{"formula": "amorphous InGaZnO4 quenched at 3 K/ps", "case": "O atom (bonded to 1 Ga and 3 Zn; 3.45 Å from the defect) at an O vacancy holding two H (charge +2; as one H on metal and a hydroxyl; the missing O was bonded to 2 In and 1 Zn; nearest metals In at 2.1 Å, Zn at 2.1 Å, In at 2.2 Å, Ga at 2.9 Å and Zn at 3.4 Å)", "xc": "LAK on r2SCAN geometries", "remark": "such values missed their lab check; a learned potential made the glass", "electric quadrupole coupling constant C_Q of the O-17 nucleus [MHz]": 3.53}